Computed values

a free-standing (111) film of 5 cation layers cut from polar orthorhombic (Pca21) Hf0.5Zr0.5O2, polar axis c, Hf and Zr in alternate planes, with 1 HF taken up on each face per 45 Å² cell by r2SCAN+rVV10 (remark: not checked against measurements) -> mean bond length of F bound to 1 cation (at the polarization's negative face) 1.96 Å, mean Bader charge of F bound to 1 cation (at the polarization's negative face) -0.72 e, avg. O bond length (O CN = 2, negative polar face) 1.99 Å, mean Bader charge on O atoms coordinated to 2 cations on the negatively poled surface -1.25 e, avg. O bond length (O CN = 3, negative polar face) 2.13 Å, mean Bader charge on O atoms coordinated to 3 cations on the negatively poled surface -1.32 e